First-principles data

formula & space group & case & theory & remark & harmonic mean of the directional hole effective masses [m_e] \\
\hline
tellurobismuthite (bismuth telluride) & - & ultrathin sheet, layer number N = 1 & rev-vdW-DF2 & - & 0.555 \\
Sr2WO5 & C2 & - & DFT-r2SCAN & doubtful & 3.121 \\
CaLi$_4$P$_2$ & C2/m & - & DFT-PBEsol & - & 0.401 \\
ordered W$_{0.5}$Mo$_{0.5}$SSe & Pmc2$_1$ & - & r²SCAN+D3(BJ) & - & 0.820 \\